PBEsol gives Au4CuGaAs in P4/mmm a formation energy of 0.0 eV/atom.
LDA gives orthorhombic CaO3Zr in Pnma (remark: doubtful: it includes the strain energy of another functional's geometry) a formation energy of -3.7 eV/atom. In the lab, it shows a formation enthalpy of -1766.9 kJ/mol (perovskite, 298.15 K).
SCAN predicts that PdSe2Te3 in P2/m (remark: doubtful: it includes the strain energy of another functional's geometry) has a formation energy of -0.2 eV/atom.
PET-OMat-S (machine-learned potential) gives MnFe3 intermetallic in Pm-3m a formation energy of 0.1 eV/atom.
r2SCAN+D3(BJ)-ATM predicts that the silver cadmium gallium selenide AgCdGaSe3 in Cm has a formation energy of -0.6 eV/atom.
HSE06 predicts that the tantalum aluminum fluoride TaAl2F8 in C2/m (remark: doubtful: it includes the strain energy of another functional's geometry) has a formation energy of -2.8 eV/atom.
RPA@r2SCAN predicts that TiW intermetallic in P4/nmm has a formation energy of 0.0 eV/atom.
SevenNet-0 (machine-learned potential) predicts that SrPtO3 in P6322 has a formation energy of -1.5 eV/atom.
mBEEF gives Cl2F4K2Ti in C2/m a formation energy of -3.0 eV/atom.
PET-OMAD-S (machine-learned potential) gives the aluminum arsenide AlAs in P42/mnm a formation energy of -0.4 eV/atom. Experimentally, AlAs (F-43m) has a formation enthalpy of -116.3 kJ/mol, or -0.6027 eV/atom (298.15 K).
PET-OMat-S (machine-learned potential) predicts that ScAu2Sn intermetallic in P4/mmm has a formation energy of -0.5 eV/atom.
r2SCAN+rVV10 predicts that the scandium lead titanium oxide Sc2PbTiO6 in R3 has a formation energy of -3.2 eV/atom.